First-principles data

Ir2PtNiAl4 (P4mm), Zn substituting for Ir (8-fold site), 1 in 8 by HSE06 -> substitution energy E_sub 2.7 eV
CsNaPo (P4/nmm), (100) surface, 10.7 Å film by LDA -> surface energy 0.4 J m-2